Simulation summary

Within ωB97M-V/SMD//B3LYP-D4, the aqueous cleavage of the Si-Si bond of SiF2-Si on an edge of a ten-atom cage cut from silicon and capped with H, as on a (100) face (a cluster model of silicon) by water (helped by NH3) (3 further explicit waters, etchant at 1 mol/L, associative path) (remark: this method missed its lab check) is found to have a ΔG of the reactant complex vs. separated reactants (25 °C) of 29.0 kJ/mol, an activation free energy from the separated reactants to the first transition state (Si–O bond formation) at 25 °C of 29.2 kJ/mol, a ΔG for forming the first intermediate, an adduct, from the separate reactants at 25 °C of 14.8 kJ/mol, a G_rel of the 2nd TS (H transfer, 25 °C, reference: reactants at infinite separation) of 16.9 kJ/mol, a free energy of intermediate 2 (an adduct) with respect to the isolated reactants at 25 °C of -23.5 kJ/mol and a free energy of the third TS referenced to infinitely separated reactants (Si–Si breaks) at 25 °C of 4.9 kJ/mol.

Within ωB97M-V/C-PCM//B3LYP-D4, aqueous-phase scission of the scandium–nitrogen bond in ScCl2(H2O)-NHSc(OH)2(H2O) (a molecular model for ScN) by HCl (3 extra explicit H2O, [preassociated etchant] = 1 M, via initial coordination of the entering group to the metal) (remark: this method missed its lab check; includes the metal's uptake of water; the metal may hold too few waters; forms with a further bridge, which can be much lower, were left out) is found to have a ΔG of the reactant complex vs. separated reactants (25 °C) of -153.8 kJ/mol, an activation free energy from the separated reactants to the first transition state (Sc–Cl bond formation) at 25 °C of -134.0 kJ/mol, an intermediate free energy referenced to the free reactants (bond not yet broken, entering group other than water bonded to the metal, 25 °C) of -190.5 kJ/mol, a ΔG‡ of the second TS (Sc–N scission with H transfer, 25 °C) measured from the separated reactants of -106.8 kJ/mol and a product-complex free energy at 25 °C, referenced to the free reactants of -222.9 kJ/mol.

aqueous-phase scission of the gallium–oxygen bond in GaF2(H2O)-OGa(OH)2(H2O) (a molecular model for Ga2O3) by HF (plus 3 explicit H2O, etchant conc. 1 M, route beginning with attachment of the incoming group to the metal) was studied in ωB97M-V/SMD//B3LYP-D4 (remark: this method missed its lab check; includes the metal's uptake of water; the metal may hold too few waters; forms with a further bridge, which can be much lower, were left out), where its ΔG of the reactant complex vs. separated reactants (25 °C) equals -33.1 kJ/mol, its Gibbs free energy of the first transition state (Ga-F bond formation and H transfer) relative to the separated reactants at 25 °C equals -9.7 kJ/mol, its intermediate free energy referenced to the free reactants (bond not yet broken, entering group other than water bonded to the metal, 25 °C) equals -50.6 kJ/mol and its product-complex free energy at 25 °C, referenced to the free reactants equals -30.6 kJ/mol.

Within ωB97M-V/SMD//B3LYP-D4, the aqueous-phase hydrolysis of the Ti-O linkage by H3O⁺ in the Ti(OH)2F-OTi(OH)3 cluster representing TiO2 (hydrolysis in 1 M etchant with 3 extra explicit solvent waters) (remark: this method missed its lab check; includes the metal's uptake of water; the metal may hold too few waters; forms with a further bridge, which can be much lower, were left out) is found to have a ΔG of the reactant complex vs. separated reactants (25 °C) of -31.3 kJ/mol, a ΔGTS relative to the free reactants for Ti–O bond scission at 25 °C of 15.2 kJ/mol and a product-complex free energy at 25 °C, referenced to the free reactants of 4.4 kJ/mol.